First-principles data

compound; system; functional; remark; isotropic hyperfine parameter a for ²⁷Al [MHz]; ²⁷Al dipolar hyperfine coupling b (A_∥ = a_iso + 2b) [MHz]
w-AlN; As_Al defect, charge -3, spin 1/2, about C1 symmetry, nucleus: Al with 4 N at 1.87 to 1.95 Å and 1 As at 2.52 Å, 2.52 Å from the atom with the most spin; r²SCAN on HSE06 geometries; "this charge is never the stable one; the isotropic part lacks core polarization"; 31.6; 8.95
alpha-Al2O3; (Va_O + Mg_Al) complex, charge 0, spin 1/2, about C1 symmetry, nucleus: Al with 5 O at 1.79 to 1.98 Å, 3.72 Å from the atom with the most spin; r²SCAN on HSE06 geometries; the isotropic part lacks core polarization; 35.8; 5.87